compound  space group  system  functional  remark  work function [eV]
Ge1 Hf1 V1 (001) surface  P4/nmm, No. 129  21.6 Å thick film  r²SCAN+SOC  -  2.83
Co2 Ge2 Ni1 (11-20) surface  P-6m2, No. 187  7.7 Å thick film  HSE06  not the ground state  4.90